DFT results

Within r2SCAN+U, CaLaMnFeO6 in Pc is found to have a second-order elastic constant C11 of 318 GPa, a second-order elastic constant C12 of 127 GPa, a second-order elastic constant C13 of 137 GPa, a second-order elastic constant C22 of 295 GPa, a second-order elastic constant C23 of 113 GPa and a second-order elastic constant C33 of 311 GPa. Ba2LaZn2TaO8 in P4/mmm was studied in DFT (r2SCAN), where its second-order elastic constant C11 equals 285 GPa, its second-order elastic constant C12 equals 131 GPa, its second-order elastic constant C13 equals 75.9 GPa, its second-order elastic constant C33 equals 224 GPa, its second-order elastic constant C44 equals 61.4 GPa and its second-order elastic constant C66 equals 109 GPa. Within DFT (r2SCAN), La2MgPd4Si3 in P-4m2 is found to have a second-order elastic constant C11 of 182 GPa, a second-order elastic constant C12 of 59.2 GPa, a second-order elastic constant C13 of 99.6 GPa, a second-order elastic constant C33 of 152 GPa, a second-order elastic constant C44 of 50.0 GPa and a second-order elastic constant C66 of 24.1 GPa. Within DFT (r2SCAN), BaSi4O9 in #188 is found to have a second-order elastic constant C11 of 247 GPa, a second-order elastic constant C12 of 77.5 GPa, a second-order elastic constant C13 of 94.9 GPa, a second-order elastic constant C33 of 308 GPa and a second-order elastic constant C44 of 73.9 GPa. Ca3Co4Sn13 in Pm-3n was studied in DFT (r2SCAN), where its second-order elastic constant C11 equals 129 GPa, its second-order elastic constant C12 equals 49.8 GPa and its second-order elastic constant C44 equals 22.8 GPa. Ca3Rh2Zn9 in #71 was studied in DFT (r2SCAN), where its second-order elastic constant C44 equals 18.9 GPa, its second-order elastic constant C55 equals 41.8 GPa and its second-order elastic constant C66 equals 46.6 GPa. Within DFT (r2SCAN), Sc6Zn2CO in #225 is found to have a second-order elastic constant C11 of 216 GPa, a second-order elastic constant C12 of 47.9 GPa and a second-order elastic constant C44 of 83.8 GPa. Sr5P4 in Cmce was studied in r2SCAN+rVV10, where its second-order elastic constant C11 equals 97.1 GPa, its second-order elastic constant C12 equals 20.5 GPa, its second-order elastic constant C13 equals 22.1 GPa, its second-order elastic constant C22 equals 98.6 GPa, its second-order elastic constant C23 equals 24.7 GPa and its second-order elastic constant C33 equals 95.5 GPa. Within DFT (r2SCAN), HoRu2SiC in #63 is found to have a second-order elastic constant C44 of 67.8 GPa, a second-order elastic constant C55 of 112 GPa and a second-order elastic constant C66 of 80.4 GPa. Within DFT (r2SCAN), La2RhGe6 in #164 is found to have a second-order elastic constant C11 of 130 GPa, a second-order elastic constant C12 of 42.1 GPa, a second-order elastic constant C13 of 66.2 GPa, a second-order elastic constant C33 of 181 GPa, a second-order elastic constant C44 of 53.9 GPa and a second-order elastic constant C14 of -8.1 GPa. Within r2SCAN+rVV10, C31H32BrN3O3 in #1 is found to have a second-order elastic constant C11 of 19.2 GPa, a second-order elastic constant C12 of 8.5 GPa, a second-order elastic constant C13 of 10.0 GPa, a second-order elastic constant C22 of 19.0 GPa, a second-order elastic constant C23 of 9.6 GPa and a second-order elastic constant C33 of 14.5 GPa. LaPdGaN in #129 was studied in DFT (r2SCAN), where its second-order elastic constant C11 equals 154 GPa, its second-order elastic constant C12 equals 102 GPa, its second-order elastic constant C13 equals 93.2 GPa, its second-order elastic constant C33 equals 225 GPa, its second-order elastic constant C44 equals 58.7 GPa and its second-order elastic constant C66 equals 71.4 GPa. Ca2Cr3O8 in #2 was studied in r2SCAN+U, where its second-order elastic constant C45 equals -3.6 GPa, its second-order elastic constant C46 equals -17.3 GPa and its second-order elastic constant C56 equals -0.3 GPa. Within DFT (r2SCAN), CuP4O11 in P-1 is found to have a second-order elastic constant C45 of 1.0 GPa, a second-order elastic constant C46 of -0.4 GPa and a second-order elastic constant C56 of -3.8 GPa. BaRh(PO4)2 in #12 was studied in DFT (r2SCAN), where its second-order elastic constant C46 equals -7.9 GPa. Within r2SCAN+rVV10, NH4N5 in Pcca is found to have a second-order elastic constant C11 of 50.6 GPa, a second-order elastic constant C12 of 19.9 GPa, a second-order elastic constant C13 of 30.8 GPa, a second-order elastic constant C22 of 19.7 GPa, a second-order elastic constant C23 of 11.9 GPa and a second-order elastic constant C33 of 70.1 GPa.